compound & space group & system & theory & remark & result \\
\hline
YAG (yttrium aluminium garnet) & Ia-3d, #230 & barium replacing yttrium & DD-RSH-CAM & - & distance from the Ba atom to its nearest neighbour, O (charge +1) 2.46 Å; displacement of the Ba atom from the lattice site (charge +1) 0.01 Å; distance from the Ba atom to its nearest neighbour, O (charge 0) 2.47 Å; displacement of the Ba atom from the lattice site (charge 0) 0.03 Å; distance from the Ba atom to its nearest neighbour, O (charge -1) 2.51 Å; displacement of the Ba atom from the lattice site (charge -1) 0.00 Å \\
ordered Hf0.5Zr0.5O2 & P21, #4 & barium replacing hafnium, ordered alloy & r2SCAN & this charge state isn't settled & distance from the Ba atom to its nearest neighbour, O (charge +4) 2.45 Å; displacement of the Ba atom from the lattice site (charge +4) 0.60 Å; distance from the Ba atom to its nearest neighbour, O (charge +1) 2.44 Å; displacement of the Ba atom from the lattice site (charge +1) 0.43 Å; distance from the Ba atom to its nearest neighbour, O (charge 0) 2.45 Å; displacement of the Ba atom from the lattice site (charge 0) 0.46 Å \\